Simulation summary

Fm-3m Ir(111) on Pm-3m ZrRu(111) by r2SCAN+rVV10 -> work of separation W_sep 4.82 J m-2, shortest film–substrate distance 2.64 angstrom, interfacial contact potential 1.54 eV
Ta(110) bonded to Ta2O5(100) (B-type pentoxide type) by r2SCAN+rVV10 (remark: this method failed a lab check: a work of adhesion's change between two substrates) -> work of separation W_sep 2.47 J m-2, work of adhesion (capped at twice the metal surface energy) 2.47 J m-2, Young contact angle θY 97.9 deg